Simulation summary

According to r²SCAN+SOC, a neutral Ag interstitial in Au5Ag4 [I4/mmm] (27-atom cell) has a DOS within ~0.4 eV of EF of 0.283 states/eV per atom.

According to r2SCAN, a neutral vacant Ni site (VNi) (site 3 of 4) in Ni-In-Sn compound Ni9InSn2 [P4/mmm, tetragonal] (supercell of 48 atoms) has a DOS within ~0.4 eV of EF of 0.733 states/eV per atom, a spin polarization near the Fermi level of -29.95 % and a maximum local spin moment of 0.355 μ_B.

According to r2SCAN, a neutral vacant Ni site (Va_Ni) (site 2 of 5) in VNi14Ge (vanadium nickel germanide) [P4/mmm, tetragonal] (supercell of 32 atoms) (remark: doubtful) has a DOS within ~0.4 eV of EF of 0.957 states/eV per atom, a spin polarization near the Fermi level of -60.29 %, a cell spin magnetic moment of 12.22 μ_B and a maximum local spin moment of 0.915 μ_B.

According to LDA, YB6 [Pm-3m] has a DOS within ~0.4 eV of EF of 0.121 states/eV per atom.

According to r²SCAN+rVV10, TiTa2VSi8 [C2] has a DOS within ~0.4 eV of EF of 0.423 states/eV per atom.

At the LDA level, Ni replacing Fe (NiFe) in hexagonal Fe3Ge (8.33% Ni doping) shows a DOS within ~0.4 eV of EF of 1.022 states/eV per atom, a spin polarization near the Fermi level of -30.65 %, a cell spin magnetic moment of 22.82 μ_B and a maximum local spin moment of 2.103 μ_B.

At the PBEsol level, Y replacing La (YLa) (18-fold site) in La2CoPd3Ge4 (lanthanum cobalt palladium germanide) [P4mm, tetragonal] (substitution level 1/8) shows a DOS within ~0.4 eV of EF of 0.642 states/eV per atom.

According to HSE06, W replacing Ta (WTa) in L12 TaIr3 (substitution level 1/8) has a DOS within ~0.4 eV of EF of 0.225 states/eV per atom.

According to r2SCAN, Sn replacing Ga (SnGa) in D03 Fe3Ga (12.5% Sn doping) has a DOS within ~0.4 eV of EF of 0.752 states/eV per atom, a spin polarization near the Fermi level of -55.69 %, a cell spin magnetic moment of 61.01 μ_B and a maximum local spin moment of 2.742 μ_B.

At the r2SCAN level, La2Pd4CuGa3 [P-4m2] shows a DOS within ~0.4 eV of EF of 0.612 states/eV per atom.

At the r2SCAN level, P substituting for C (site 1 of 6) in Ge7Si3C6 [Cm] (16.7% P) shows a DOS within ~0.4 eV of EF of 0.172 states/eV per atom.

According to LDA, a neutral Au-on-Cu antisite in Au4Cu [C2/m] (30-atom cell) has a DOS within ~0.4 eV of EF of 0.282 states/eV per atom.

At the rVV10 level, PuIr2 [Fd-3m] shows a DOS within ~0.4 eV of EF of 2.255 states/eV per atom, a spin polarization near the Fermi level of 74.03 % and a maximum local spin moment of 4.906 μ_B.

At the LDA level, the Ag-Al compound Ag5Al7 [P2/m, monoclinic] shows a DOS within ~0.4 eV of EF of 0.335 states/eV per atom.

According to r2SCAN, a neutral vacant In site (VIn) (site 2 of 2) in In2AlSb3 (indium aluminum antimonide) [Pmmn, orthorhombic] (supercell of 24 atoms) has a DOS within ~0.4 eV of EF of 0.370 states/eV per atom.

At the MS0 level, Ta replacing Sc (TaSc) in Sc-Ti-Mn compound ScTiMn4 [F-43m, cubic] (substitution level 1/4) (remark: doubtful) shows a DOS within ~0.4 eV of EF of 0.545 states/eV per atom, a spin polarization near the Fermi level of -5.38 %, a cell spin magnetic moment of 13.87 μ_B and a maximum local spin moment of 1.252 μ_B.

According to r2SCAN, Cl replacing Te (ClTe) in Cu2CdSnSe2Te2 [Fmm2, orthorhombic] (substitution level 1/8) has a DOS within ~0.4 eV of EF of 0.326 states/eV per atom.

According to r2SCAN, a neutral vacant In site (VIn) (site 1 of 4) in Ba-Mg-In compound BaMg4In8 [C2/m, monoclinic] (supercell of 26 atoms) has a DOS within ~0.4 eV of EF of 0.398 states/eV per atom.

According to PBEsol, neutral interstitial Ba (Ba_i) in Ba-Ag compound Ba5Ag3 [Fmmm, orthorhombic] (supercell of 32 atoms) has a DOS within ~0.4 eV of EF of 0.984 states/eV per atom.

According to HSE06, a neutral vacant Pd site (VPd) (13-fold site) in Y2Pd6B (yttrium palladium boride) [P4/mmm, tetragonal] (supercell of 36 atoms) has a DOS within ~0.4 eV of EF of 0.277 states/eV per atom.

At the BEEF-vdW level, Pt replacing Ru (PtRu) in L21 NbRu2Al (substitution level 1/16) shows a DOS within ~0.4 eV of EF of 0.417 states/eV per atom.

At the HLE17 level, RuPdPtO6 (ruthenium palladium platinum oxide) [P312, trigonal] shows a DOS within ~0.4 eV of EF of 0.331 states/eV per atom, a spin polarization near the Fermi level of -95.05 % and a maximum local spin moment of 1.542 μ_B.

At the r²SCAN+rVV10 level, TiMo7 [R-3m] shows a DOS within ~0.4 eV of EF of 0.502 states/eV per atom.

According to LDA, Sb substituting for Co in Co2AlSi2 [P-3m1] (1 in 12) has a DOS within ~0.4 eV of EF of 0.292 states/eV per atom.